First-principles data

BaMn2Sb2(1 0 5) slab (No. 139) / DFT (r2SCAN) / surface energy 0.53 J/m²
iron orthosilicate(1 1 1) slab (No. 70) / DFT (r2SCAN) / surface energy 0.32 J/m²
CoGaNi6(1 0 0) slab (No. 123) / DFT (r2SCAN) / surface energy 2.20 J/m²
CaMnZnP2 (P2/m), (102) surface / DFT (r2SCAN) / surface energy 0.67 J/m²
CoPd3Sr4(0 0 1) slab (No. 38) / DFT (r2SCAN) / surface energy 0.42 J/m²
Cd4Hg3I2Te6(21-30) slab (No. 156) / r2SCAN+rVV10 / surface energy 0.30 J/m²
Pd6S(11-23) slab (No. 163) / DFT (r2SCAN) / surface energy 1.30 J/m²
hexagonal lithium iodide(10-10) slab / DFT (r2SCAN) / surface energy 0.15 J/m²
Be3Fe4Si(1 0 5) slab (No. 140) / DFT-PBEsol / surface energy 2.88 J/m²
MnFeAl (I4mm), (102) surface / DFT (r2SCAN) / surface energy 1.90 J/m²
barium tetraborate(1 1 1) slab (No. 31) / DFT (r2SCAN) / surface energy 0.97 J/m²
MoMn5C3 (Cm), (131) surface / DFT (r2SCAN) / surface energy 1.99 J/m²
Cu2Mn(0 0 1) slab (No. 129) / DFT (r2SCAN) / surface energy 1.85 J/m²
Ge7Ir8Rh8Sc6(2 1 0) slab (No. 225) / DFT (r2SCAN) / surface energy 1.87 J/m²
GdNi2O4(2 1 0) slab (No. 227) / DFT (r2SCAN) / surface energy 1.34 J/m²
Cr4LuSi2(0 1 0) slab (No. 58) / DFT (r2SCAN) / surface energy 1.94 J/m²